Computed values

La2Ir2I in P63/mmc | PET-OMat-S (machine-learned potential) (remark: without LO-TO splitting) | ω_max(Γ): 207 cm^-1
ordered In0.5Al0.5N in P-4m2 | DFT (PBEsol) (remark: without LO-TO splitting) | ω_max(Γ): 627 cm^-1
4H-Ge | GFN1-xTB (tight binding) (remark: without LO-TO splitting) | ω_max(Γ): 231 cm^-1 [measured: Ge (diamond, Fd-3m): highest zone-centre phonon 300.6 cm⁻¹ (Raman)]
WSe2, 2D form | LAK (remark: without LO-TO splitting) | ω_max(Γ): 306 cm^-1